Within r2SCAN+rVV10, an isolated Re atom on unsupported graphene with a divacancy whose rim has 4 C sites occupied by O (at the site where it adsorbs) is found to have an electrons lost by Re according to Bader charge analysis of 1.43 e, a site-projected moment of Re (Hirshfeld scheme) of 2.35 Bohr magnetons, a net spin magnetization of 3 Bohr magnetons, a shortest Re-O distance of 1.89 Å and a shortest Re-C distance of 1.92 Å.